Formula	Space group	Functional	K_0 [GPa]
In8CrP7F48	P1, No. 1	r2SCAN	12
Ni5Ir3	Cmmm	r2SCAN	260